Computed values

ordered Sn$_{0.75}$Si$_{0.25}$C [P$\bar{4}$3m], neutral missing C atom, 32 atoms/cell | DFT (PBE) | mean outward relaxation of the nearest neighbours around the defect: -0.039 angstrom | maximum host-atom displacement Δr$_{max}$: 0.145 angstrom
pseudobrookite-type MgTi$_{2}$O$_{5}$, (001) face, film thickness 5.1 Å | DFT (PBE) | EA: 3.3 eV
Be$_{3}$ZnSSe$_{3}$ [R3m] | DFT (PBE) | computed energy gap: 2.6 eV
aluminum gallium arsenide (AlGa$_{2}$As$_{3}$) [Imm2] | DFT (PBE) | a-axis length: 4.059 angstrom | lattice parameter b: 12.18 angstrom | lattice parameter c: 5.738 angstrom